Simulation summary

HfTaMoO6 [P-31c] by r²SCAN+U -> Néel temperature T_N 21 K, magnetic ordering temperature in the mean-field approximation 28 K, Curie-Weiss temperature θ_CW -16 K, bandwidth of the spin-wave dispersion 5.3 meV, maximum spin-wave velocity 2.5 km s⁻¹, spin-wave velocity along the slowest direction 1.7 km s⁻¹
C₁₃H₁₇N₃O [P2₁, monoclinic] by r²SCAN+rVV10 -> volume 9 Å³/atom
CoRh₆Pt [P4/mmm, tetragonal] by DFT (r2SCAN) -> number of electrons in occupied 3d states per Co atom 7.5, Co 3d-band center vs. E_F (occupied states) -3.00 eV, number of electrons in occupied 4d states per Rh atom 8.2, Rh 4d-band center vs. E_F (occupied states) -2.96 eV, number of electrons in occupied 5d states per Pt atom 8.8, Pt 5d-band center vs. E_F (occupied states) -3.97 eV
Mg9GaSn2 [P4/mmm] by DFT (r2SCAN) -> number of electrons in occupied 4s states per Ga atom 1.7, Ga 4s-band center vs. E_F (occupied states) -6.05 eV, number of electrons in occupied 4p states per Ga atom 3.5, Ga 4p-band center vs. E_F (occupied states) -2.37 eV, number of electrons in occupied 5s states per Sn atom 1.8, Sn 5s-band center vs. E_F (occupied states) -7.50 eV